Mg₃Pt₇, (100) thin film, about 14 Å thick ({110} on the underlying cubic axes) / PBEsol / density of states within about 0.2 eV of the Fermi level: 0.664 states/eV per atom
Ca₂LaY (No. 99) / HSE06 / density of states within about 0.2 eV of the Fermi level: 1.240 states/eV per atom / mean Fermi velocity: 1.872 10⁵ m/s
Fe2PtNi (I4/mmm), (100) surface, 3.6 Å film / BEEF-vdW / density of states within about 0.2 eV of the Fermi level: 1.042 states/eV per atom / spin polarisation near the Fermi level: -65.94 % / largest spin moment on one atom: 3.047 μB
Pd5Te (Cmmm), (100) surface, 8.1 Å film / r²SCAN+SOC / density of states within about 0.2 eV of the Fermi level: 0.823 states/eV per atom
URuGa (P-62m) / PBEsol / density of states within about 0.2 eV of the Fermi level: 1.812 states/eV per atom / spin polarisation near the Fermi level: 50.90 % / largest spin moment on one atom: 1.282 μB
YGeS (No. 139) / r2SCAN / density of states within about 0.2 eV of the Fermi level: 0.319 states/eV per atom
Ti₃Ru(010) slab (No. 71), 6.7 Å film / PBEsol / density of states within about 0.2 eV of the Fermi level: 1.436 states/eV per atom
Co₃PdNi₂ (No. 123) / HSE06 / density of states within about 0.2 eV of the Fermi level: 0.506 states/eV per atom / spin polarisation near the Fermi level: -58.23 % / largest spin moment on one atom: 2.184 μB
HfPd₂Au(110) slab (No. 123), 7.3 Å film / r2SCAN / density of states within about 0.2 eV of the Fermi level: 0.412 states/eV per atom
KSr₂RuO₅(010) slab (No. 71), 9.1 Å film / HSE06 (remark: not the ground state; doubtful: the smearing may have much effect on the result) / density of states within about 0.2 eV of the Fermi level: 0.110 states/eV per atom / spin polarisation near the Fermi level: 38.29 %
HfNbCS (P-6m2), (11-20) surface, 5.0 Å film / r2SCAN / density of states within about 0.2 eV of the Fermi level: 0.423 states/eV per atom
Au₂Sn(101) slab (No. 139), 13.6 Å film / SOGGA / density of states within about 0.2 eV of the Fermi level: 0.317 states/eV per atom